At the HSE06, with r2SCAN's spin-orbit correction and a shift set by hand level, GaY$_{2}$SbO$_{7}$ (space group Imma) (wavelength: 248, thickness: 2000, diameter: 50, bias: 3, gap: HSE06, bands: semilocal, shift: -0.8) (remark: with an input set by hand) shows a theoretical photodiode band gap of 3.55 eV.
According to HSE06, with r2SCAN's spin-orbit correction, In$_{5}$As$_{3}$P$_{2}$ (space group R3m) (wavelength: 850, thickness: 1500, diameter: 30, bias: 3, gap: HSE06, bands: hse06) has a theoretical photodiode band gap of 0.64 eV.
According to HSE06, with r2SCAN's spin-orbit correction, MgSiAs2 (space group P-42c) (wavelength: 850, thickness: 600, diameter: 5, bias: 1.2, gap: HSE06, bands: hse06) has a theoretical photodiode band gap of 0.99 eV.
At the HSE06, with r2SCAN's spin-orbit correction level, SiAs$_{12}$O$_{20}$ (space group I$\bar{4}$) (wavelength: 248, thickness: 2000, diameter: 50, bias: 3, gap: HSE06, bands: semilocal) shows a theoretical photodiode band gap of 4.89 eV.
According to HSE06, with r2SCAN's spin-orbit correction, InGeAsS (space group P6$_{3}$mc) (wavelength: 580, thickness: 500, diameter: 5, bias: 0, gap: HSE06, bands: semilocal) has a theoretical photodiode band gap of 1.20 eV.
At the HSE06, with r2SCAN's spin-orbit correction level, IrRhSe$_{3}$ (space group R$\bar{3}$) (wavelength: 980, thickness: 1500, diameter: 20, bias: 2, gap: HSE06, bands: hse06, electron mobility: 90, hole mobility: 480) (remark: with an input set by hand) shows a theoretical photodiode band gap of 0.62 eV.
According to HSE06, with r2SCAN's spin-orbit correction, OsAs$_{2}$P$_{2}$ (space group P2$_{1}$/c) (wavelength: 650, thickness: 1000, diameter: 20, bias: 1, gap: HSE06, bands: hse06) has a theoretical photodiode band gap of 0.77 eV.
According to HSE06, with r2SCAN's spin-orbit correction, InGe$_{3}$As$_{3}$Se (space group F222) (wavelength: 850, thickness: 800, diameter: 10, bias: 2.8, gap: HSE06, bands: hse06) has a theoretical photodiode band gap of 0.84 eV.
According to HSE06, with r2SCAN's spin-orbit correction, W$_{2}$ZrO$_{8}$ (space group P$\bar{3}$m1) (wavelength: 193, thickness: 1200, diameter: 40, bias: 3, gap: HSE06, bands: semilocal) has a theoretical photodiode band gap of 4.94 eV.
At the HSE06, with r2SCAN's spin-orbit correction level, In$_{7}$As$_{3}$Te$_{6}$ (space group F222) (wavelength: 850, thickness: 800, diameter: 10, bias: 2.8, gap: HSE06, bands: hse06) shows a theoretical photodiode band gap of 0.78 eV.
According to HSE06, with r2SCAN's spin-orbit correction, In$_{2}$NaKO$_{4}$ (space group R$\bar{3}$m) (wavelength: 248, thickness: 2000, diameter: 50, bias: 3, gap: HSE06, bands: semilocal, hole mobility: 1) (remark: with an input set by hand) has a theoretical photodiode band gap of 3.68 eV.
At the HSE06, with r2SCAN's spin-orbit correction level, As$_{2}$TeO$_{8}$ (space group P4$_{1}$) shows a theoretical photodiode band gap of 3.48 eV.